First-principles data

Compound  Symmetry  Case  Method  Result
Sr3La(CN2)2F5  Cm  (22-1) surface  r²SCAN  surface formation energy 0.7 J/m²
NbCuSi2  P4/nmm  (112) surface, sites: 1  RPA, on RPBE's structures  E_ads^RPA(CO) -1.17 eV